Simulation summary

formula & case & method & remark & ¹⁷O quadrupole coupling C_Q (eQV_zz/h) [MHz] \\
\hline
amorphous InGaZnO4 (cooled at 3 K/ps) & O atom (bonded to 2 In and 1 Zn; 3.58 Å from the defect) at an O vacancy holding two H (charge 0; as two H on metals; the missing O was bonded to 2 In and 1 Zn; nearest metals In at 2.0 Å, In at 2.1 Å, Zn at 2.2 Å, Ga at 2.9 Å and Zn at 3.3 Å) & LAK on r2SCAN geometries & such values missed their lab check; a learned potential made the glass; the sign means little, as η is near 1 & 4.44 \\